Computed values

B1WC predicts that orthorhombic BiTaSe₄ (Pnna) has a calculated direct gap E_g,dir of 0.508 eV.
r²SCAN+rVV10 predicts that trigonal Mo₂CrRuN₄ (P-3m1) has an average volume per atom of 9.4 Å³/atom.
DFT-r2SCAN gives tetragonal AgLi₈ (I4/mmm) a mass density of 1.653 g/cc.
MS-PBEl gives TaNbW2Se6Te2 (P3m1) an electronic density of states near the Fermi level (within about 0.4 eV) of 0.514 states/eV per atom.